bixbyite gadolinium oxide (temperature: 300 K) was studied in DFT (r2SCAN), where its four-phonon share of heat-carrying phonon scattering in per cent equals 2 and its 100 × κ_C/(κ_P + κ_C) equals 7. Within DFT (r2SCAN), Ba3MgSi2O8 (space group No. 147) (temperature: 300 K) is found to have a four-phonon share of heat-carrying phonon scattering in per cent of 19. K2Mg(H2P2O7)2·2H2O (space group No. 2) (temperature: 300 K) was studied in DFT (r2SCAN), where its four-phonon share of heat-carrying phonon scattering in per cent equals 11 and its 100 × κ_C/(κ_P + κ_C) equals 37. Within r²SCAN+U+rVV10, vivianite-type Ni3(PO4)2·8H2O (temperature: 300 K) is found to have a four-phonon share of heat-carrying phonon scattering in per cent of 5 and a 100 × κ_C/(κ_P + κ_C) of 8.